InAl₄SbAs₄ (space group Imm2, no. 44), +1.5% biaxial strain parallel to (001); sX-LDA; calculated smallest direct gap: 1.215 eV
TaNb₃As₄ (space group C2, no. 5); PET-OMAD-S (machine-learned potential); volume: 17 Å³ per atom